When a single Mn adatom on Fe(100) is calculated with RPBE (remark: functionals disagree on its spin), the exchange-reaction energy with a surface atom is -0.340 eV.
When a lone Mn ad-atom on Rh(110) is calculated with DFT-PBEsol, the exchange-reaction energy with a surface atom is 0.159 eV.